{"compound": "Mo(110) with a (2×1) overlayer of 0.5 ML O in threefold hollow sites", "system": "inhibitor layer of aniline (bound by aniline → C6H6N* + ½ H2), 1.82 nm² cell", "method": "optB88-vdW//r²SCAN+rVV10", "remark": "r2SCAN+rVV10 missed its lab check on layers' densities and losses", "saturation uptake per unit area, until sites run out or further molecules gain over 0.7 eV less than the first [molecules per nm²]": 3.9}
{"compound": "bare cubic TaN(100), distorted", "system": "inhibitor layer of (dimethylamino)trimethylsilane (bound by SiMe3(NMe2) → SiC5H14N* + ½ H2), 1.54 nm² cell", "method": "RPBE//r²SCAN+rVV10", "remark": "r2SCAN+rVV10 missed its lab check on layers' densities and losses; its electronic state is in doubt", "saturation uptake per unit area, until sites run out or further molecules gain over 0.7 eV less than the first [molecules per nm²]": 1.3}